Calculated properties

At the CCSD(T) (Psi4, basis: jun-cc-pV(T+d)Z) level, the insertion of SiH(NH2) into the H3C–SiH3 bond shows an insertion barrier ΔE‡ of 114.59 kJ/mol and an attacker singlet/triplet gap of 169.53 kJ/mol.